Formula, Symmetry, System, Theory, Remark, Specific surface energy [J m-2]
CoMoP2(11-20) surface, P63/mmc, 8.2 Å thick, N12, doubtful: it includes the strain energy of another functional's geometry, 2.54
strontium stannate (SrSnO3), Cmcm, "(110) surface plane, 12.2 Å thick", SevenNet-l3i5 (machine-learned potential), -, 0.92
Ruddlesden-Popper strontium orthotitanate(100) surface, I4/mmm, 5.8 Å thick, SevenNet-0 (machine-learned potential), -, 1.03
Nb5Mo4Fe(110) surface, P4/mmm, 9.0 Å thick, SevenNet-0 (machine-learned potential), -, 2.36
La2Rh2Au(110) surface, Cmmm, 11.4 Å thick, r2SCAN, -, 1.16
Pt3Pd, P63/mmc, "(0001) surface, 7.0 Å film", HSE06, doubtful: it includes the strain energy of another functional's geometry, 1.35
MgPb4Se5, C2/m, "(100) surface, 12.2 Å film", HSEsol, doubtful: it includes the strain energy of another functional's geometry, 0.40
Pb2SSe(100) surface, Pmn21, 6.4 Å thick, MACE-MPA-0 (machine-learned potential), -, 0.38